Ge5Si11 (Pm), +1% biaxial strain in the (010) plane by GFN1-xTB (tight binding) => volume 23.0 Å³ per atom
InPb2TaO6 (P4/mmm), at p = 12 GPa by PBE => volume 13.3 Å³ per atom